Task: estimate the PBEsol on HSE06 geometries result for a zinc–beryllium defect pair ($\mathrm{Zn_{Ga}}$–$\mathrm{Be_{Ga}}$) in wurtzite GaN (space group #186) (charge -1, spin 1/2, about C1 symmetry, nucleus: Ga with 4 N at 1.95 to 1.97 Å, 4.59 Å from the atom with the most spin) (remark: the isotropic part lacks core polarization).
Answer: ⁶⁹Ga isotropic hyperfine coupling 1.97 MHz and dipolar hyperfine coupling T(⁶⁹Ga) (A∥ = A$_{iso}$ + 2T) 4.60 MHz